Within HSE06 on r2SCAN geometries, an O atom (bonded to 1 Ga and 2 Zn at 1.86 to 1.98 Å) in amorphous InGaZnO4 (cooled at 3 K/ps) (defect-free, quenched sample 7) (remark: such values missed their lab check; a learned potential made the glass) is found to have a nuclear quadrupole coupling constant C_Q of ¹⁷O of 4.66 MHz.